1. Sr₃Au₄Cu₂ (space group C2/m, no. 12), Ag substitutional on Cu, on 1 of 6 sublattice sites: PET-OMat-S (machine-learned potential) substitution energy -0.16 eV
2. TaCuGe2 (space group P4/nmm), neutral Ta vacancy, 32-atom cell: SOGGA density of states within about 0.4 eV of the Fermi level 0.270 states/eV per atom
3. AgCuAu₂Sn₂ (100) (space group Immm, no. 71), 4.0 Å slab: r2SCAN (remark: doubtful) density of states within about 0.2 eV of the Fermi level 0.322 states/eV per atom
4. MgHgO2 (space group R-3m): r2SCAN lattice constant a 3.199 Å, lattice constant c 18.04 Å
5. Nb₃As₂P (space group Imm2, no. 44): PBEsol density of states within about 0.4 eV of the Fermi level 0.275 states/eV per atom, shear modulus (Hill average) 103.4 GPa, Young's modulus (Hill average) 261.5 GPa, Poisson's ratio (Hill average) 0.265, longitudinal speed of sound in a polycrystal 6.495 km/s, transverse speed of sound in a polycrystal 3.674 km/s
6. La₃Ru (space group Pnma, no. 62), Os substitutional on Ru, on 1 of 8 sublattice sites: r2SCAN+rVV10 substitution energy 0.36 eV
7. Ba₆S₅Te (space group C2/m, no. 12), Bi substitutional on Te, on 1 of 4 sublattice sites: PBEsol net spin moment of the cell 1 μB, largest spin moment on one atom 0.508 μB
8. RbNbCl6 (space group R-3m), (11-20) surface, 4.8 Å film: HSE06 ionization energy 8.38 eV